DFT results

When GeSn$_6$ (P4$_2$/ncm) is calculated with r²SCAN, the magnetic moment per atom is 0.00 μB per atom.
We ran r²SCAN on SiO$_2$ (silicon(IV) oxide) (Cc) and found that its shear elastic modulus is 24 GPa and its E is 52 GPa. In the lab, SiO2 (amorphous, fused silica) shows a shear modulus of 31.2 GPa (listed as c44 of the isotropic solid). In the lab, SiO2 (amorphous, vitreous) shows a Young's modulus of 73 GPa (298 K).
When FeCo5Ga4 (P4/mmm) is calculated with r²SCAN, the shear elastic modulus is 96 GPa and the E is 246 GPa.
We ran r²SCAN on CuFeGe$_4$Li$_3$Mn$_4$Ni$_3$ (P$\bar{4}$3m) and found that its magnetic moment per atom is 1.15 μB per atom.
We ran r²SCAN on CuMgVO4(OH) (P212121) and found that its magnetic moment per atom is 0.11 μB per atom.
When the (010) LiSb$_2$Th surface (Pbcm) is calculated with r2SCAN+rVV10, the surface energy is 0.88 J/m².
When InIr$_2$PtSn$_2$ (Amm2) is calculated with r²SCAN, the formation enthalpy is -0.34 eV atom⁻¹.
When the (0001) InNbS$_2$ surface (P$\bar{6}$m2) is calculated with r²SCAN, the surface energy is 0.24 J/m².
When PrCuO3 (R-3c) is calculated with r2SCAN+U (remark: 4f moments left out), the magnetic moment per atom is 0.00 μB per atom.
When AsCsGa$_2$O$_9$RbTa (P2$_1$) is calculated with r2SCAN, harmonic, the lowest Γ-point optical phonon frequency (r2SCAN, negative if imaginary) is 52 1/cm, the highest q = 0 phonon frequency from the analytic part of the r2SCAN dynamical matrix is 963 1/cm, the DFT (r2SCAN) frequency of the lowest-lying period-doubling lattice mode (imaginary taken as negative) is 12 1/cm, the frequency of the most unstable phonon mode from r2SCAN (negative, or 0 if all modes are stable) is 0 1/cm, the highest phonon frequency calculated with r2SCAN is 963 1/cm and the mean phonon wavenumber at the r²SCAN level is 344 1/cm.
When the (010) S$_4$Tm$_3$ surface (Cmmm) is calculated with r²SCAN, the work function φ is 3.53 eV.
When O$_6$SnSr$_4$ (R$\bar{3}$c) is calculated with HSE, the average volume per atom is 15.4 Å³ per atom.
We ran r2SCAN+rVV10 on the (110) surface of CuN3 (I41/amd) and found that its surface energy is 0.21 J/m².
We ran GGA-PBEsol on the (110) OSc$_3$Zn surface (Pm$\bar{3}$m) and found that its work function φ is 2.78 eV.
When Bi$_6$Li$_2$PbSn (R3m) is calculated with r2SCAN+rVV10, the compression modulus is 33 GPa.
We ran HSE on AgAuPa2N4 (R-3m) and found that its formation enthalpy is -1.08 eV atom⁻¹.
When the ($\bar{1}$11) Ag$_2$F$_7$NO surface (P1) is calculated with r2SCAN+rVV10 (remark: may be polar), the surface energy is 0.35 J/m².
When Al$_2$MgP$_4$Si (Pmc2$_1$) is calculated with r2SCAN+rVV10, the largest eigenvalue of κ$_{lat}$ (r2SCAN, phonon BTE, T = 300 K) is 30.03 W/mK.
When CoVO4 (Cmcm) is calculated with r2SCAN+rVV10, the volumetric mass density is 4.61 g cm⁻³, the decomposition energy (negative if stable) is 18 meV per atom and the cohesive energy of the solid is 5.54 eV atom⁻¹.
We ran r²SCAN on Cl$_4$MgZn (P2/m) and found that its compression modulus is 17 GPa.
We ran r2SCAN+rVV10 on Ag$_3$NaO$_6$Si$_2$ (Pca2$_1$) and found that its volumetric mass density is 5.29 g cm⁻³, its decomposition energy (negative if stable) is 36 meV per atom and its cohesive energy of the solid is 4.94 eV atom⁻¹.
When BaCdP$_2$Pb (R$\bar{3}$m) is calculated with r²SCAN, the volumetric mass density is 6.10 g cm⁻³ and the cohesive energy of the solid is 3.23 eV atom⁻¹.
We ran Boltzmann equation in r2SCAN+rVV10 on AgIn3Te5 (R3) (temperature: 300) and found that its average frequency-normalised phonon linewidth at 300 K (Boltzmann transport, r2SCAN) is 22.86 %.
We ran HSE on As$_7$Cs$_2$Tl (P2$_1$2$_1$2$_1$) and found that its calculated direct band gap is 1.37 eV.